{"compound": "melt-quenched amorphous Hf0.92Al0.08O1.96", "method": "r²SCAN+rVV10", "remark": "a learned potential made the glass; this method failed its lab check; its conductivities tend to be low", "kAF (T = 300 K) [W/(m K)]": 0.835, "thermal diffusivity κ/(ρc) at room temperature [mm²/s]": 0.327}
{"compound": "melt-quenched amorphous Ge0.05Te0.66Se0.29", "method": "r²SCAN+rVV10", "remark": "a learned potential made the glass; this method failed its lab check; its conductivities tend to be low", "kAF (T = 300 K) [W/(m K)]": 0.137, "thermal diffusivity κ/(ρc) at room temperature [mm²/s]": 0.119}